crystal & case & theory & remark & result \\
\hline
SiH3(NEt2) adsorbed on bare TiN(100) & adsorbed as the whole molecule, 0.86 per square nanometre & r²SCAN+rVV10 & - & energy cost of deforming the surface to its adsorbed geometry 0.41 eV; deformation energy of the adsorbate 2.48 eV; interaction energy of the deformed adsorbate and surface -4.79 eV; non-local dispersion part of the adsorption energy -0.63 eV \\
benzotriazole adsorbed on bare α-MoO3(010) & adsorbed as the whole molecule, 0.77 per square nanometre & r²SCAN+rVV10 & the gap nearly closes, so it's sensitive to the cell and method & energy cost of deforming the surface to its adsorbed geometry 0.01 eV; deformation energy of the adsorbate 0.00 eV; interaction energy of the deformed adsorbate and surface -0.45 eV; non-local dispersion part of the adsorption energy -0.31 eV \\
EtSH adsorbed on Si(111), with one Cl on each top Si atom & adsorbed as the whole molecule, 0.87 per square nanometre & r²SCAN+rVV10 & - & energy cost of deforming the surface to its adsorbed geometry 0.00 eV; deformation energy of the adsorbate 0.00 eV; interaction energy of the deformed adsorbate and surface -0.26 eV; non-local dispersion part of the adsorption energy -0.17 eV \\
Sc(MeCp)3 adsorbed on hydroxylated α-Al2O3(0001), with 15.3 bridging OH per nm² & adsorbed as the whole molecule, 0.73 per square nanometre & r²SCAN+rVV10 & partly dissociated, with a bond stretched by over 18% & energy cost of deforming the surface to its adsorbed geometry 0.04 eV; deformation energy of the adsorbate 0.16 eV; interaction energy of the deformed adsorbate and surface -1.12 eV; non-local dispersion part of the adsorption energy -0.65 eV \\
(1,5-cyclooctadiene)(ethylcyclopentadienyl)iridium adsorbed on bare Cu(111) & adsorbed as the whole molecule, 0.67 per square nanometre & r²SCAN+rVV10 & - & energy cost of deforming the surface to its adsorbed geometry 0.01 eV; deformation energy of the adsorbate 0.03 eV; interaction energy of the deformed adsorbate and surface -1.26 eV; non-local dispersion part of the adsorption energy -0.82 eV \\
H₂O₂ adsorbate on monoclinic HfO₂(001) bearing 7.6 bridging F per nm² from fluorination & adsorbed as the whole molecule, 0.95 per square nanometre & r²SCAN+rVV10 & one of several forms of this termination; the surface is metastable, as it has a lower form & energy cost of deforming the surface to its adsorbed geometry 0.32 eV; deformation energy of the adsorbate 0.09 eV; interaction energy of the deformed adsorbate and surface -1.96 eV; non-local dispersion part of the adsorption energy -0.25 eV; zero-point energy change upon adsorption (ΔZPE) 0.10 eV; highest harmonic ν̃ of the adsorbate 3506 cm⁻¹ \\
MeNH2 adsorbed on hydroxylated anatase TiO2(001), with 4.7 terminal OH per nm² & adsorbed as the whole molecule, 0.78 per square nanometre & r²SCAN+rVV10 & the real surface's reconstruction is left out; at best metastable, as a reacted form is lower in r2SCAN+rVV10 & energy cost of deforming the surface to its adsorbed geometry 0.45 eV; deformation energy of the adsorbate 0.02 eV; interaction energy of the deformed adsorbate and surface -1.56 eV; non-local dispersion part of the adsorption energy -0.22 eV \\
Hf(MeCp)2Me(OMe) adsorbed on 4H-SiC(0001), with one OH on each top Si atom & coverage 0.56 per nm², intact & r²SCAN+rVV10 & an idealized termination & energy cost of deforming the surface to its adsorbed geometry 0.02 eV; deformation energy of the adsorbate 0.01 eV; interaction energy of the deformed adsorbate and surface -0.79 eV; non-local dispersion part of the adsorption energy -0.57 eV \\
MoO₂Cl₂ on free-standing monolayer MoS₂ with 1/16 of the top-layer S atoms removed & adsorbed as the whole molecule, 0.72 per square nanometre & r²SCAN+rVV10 & at best metastable, as a reacted form is lower in r2SCAN+rVV10 & energy cost of deforming the surface to its adsorbed geometry 0.00 eV; deformation energy of the adsorbate 0.01 eV; interaction energy of the deformed adsorbate and surface -0.49 eV; non-local dispersion part of the adsorption energy -0.33 eV; zero-point energy change upon adsorption (ΔZPE) 0.01 eV; highest harmonic ν̃ of the adsorbate 1030 cm⁻¹ \\
SiH₂Cl₂ on hydroxylated monoclinic ZrO₂(1̄11) with 4.5 bridging OH per nm² & adsorbed as the whole molecule, 0.75 per square nanometre & r²SCAN+rVV10 & at best metastable, as a reacted form is lower in r2SCAN+rVV10; a bond of the surface opens & energy cost of deforming the surface to its adsorbed geometry 1.29 eV; deformation energy of the adsorbate 2.53 eV; interaction energy of the deformed adsorbate and surface -5.67 eV; non-local dispersion part of the adsorption energy -0.39 eV; zero-point energy change upon adsorption (ΔZPE) 0.06 eV; highest harmonic ν̃ of the adsorbate 1977 cm⁻¹ \\
H₂O adsorbed on monolayer WSe₂ (freestanding) & adsorbed as the whole molecule, 0.66 per square nanometre & r²SCAN+rVV10 & - & energy cost of deforming the surface to its adsorbed geometry 0.00 eV; deformation energy of the adsorbate 0.00 eV; interaction energy of the deformed adsorbate and surface -0.14 eV; non-local dispersion part of the adsorption energy -0.08 eV; zero-point energy change upon adsorption (ΔZPE) 0.02 eV; highest harmonic ν̃ of the adsorbate 3875 cm⁻¹ \\
SiH2Cl2 adsorbed on W(110), with half a layer of O in threefold hollows (2×1) & coverage 0.88 per nm², intact & r²SCAN+rVV10 & at best metastable, as a reacted form is lower in r2SCAN+rVV10 & energy cost of deforming the surface to its adsorbed geometry 0.01 eV; deformation energy of the adsorbate 0.01 eV; interaction energy of the deformed adsorbate and surface -0.54 eV; non-local dispersion part of the adsorption energy -0.36 eV; zero-point energy change upon adsorption (ΔZPE) 0.01 eV; highest harmonic ν̃ of the adsorbate 2303 cm⁻¹ \\
NH₃ adsorbed on the bare (0001) facet of Re & adsorbed as the whole molecule, 0.95 per square nanometre & r²SCAN+rVV10 & - & energy cost of deforming the surface to its adsorbed geometry 0.08 eV; deformation energy of the adsorbate 0.01 eV; interaction energy of the deformed adsorbate and surface -1.32 eV; non-local dispersion part of the adsorption energy -0.20 eV; zero-point energy change upon adsorption (ΔZPE) 0.11 eV; highest harmonic ν̃ of the adsorbate 3537 cm⁻¹ \\
COS adsorbed on α-quartz SiO2(0001) with 9.7 geminal silanols per nm² & coverage 0.70 per nm², intact & r²SCAN+rVV10 & - & energy cost of deforming the surface to its adsorbed geometry 0.01 eV; deformation energy of the adsorbate 0.00 eV; interaction energy of the deformed adsorbate and surface -0.27 eV; non-local dispersion part of the adsorption energy -0.14 eV; zero-point energy change upon adsorption (ΔZPE) 0.01 eV; highest harmonic ν̃ of the adsorbate 2102 cm⁻¹ \\
NF₃ adsorbed on the bare (111) facet of Ir & adsorbed as the whole molecule, 0.98 per square nanometre & r²SCAN+rVV10 & at best metastable, as a reacted form is lower in r2SCAN+rVV10 & energy cost of deforming the surface to its adsorbed geometry 0.16 eV; deformation energy of the adsorbate 0.02 eV; interaction energy of the deformed adsorbate and surface -0.67 eV; non-local dispersion part of the adsorption energy -0.30 eV; zero-point energy change upon adsorption (ΔZPE) 0.01 eV; highest harmonic ν̃ of the adsorbate 767 cm⁻¹ \\
aniline adsorbed on diamond(100)-(2×1), with one H on each dimer atom & adsorbed as the whole molecule, 0.99 per square nanometre & r²SCAN+rVV10 & - & energy cost of deforming the surface to its adsorbed geometry 0.00 eV; deformation energy of the adsorbate 0.00 eV; interaction energy of the deformed adsorbate and surface -0.50 eV; non-local dispersion part of the adsorption energy -0.37 eV \\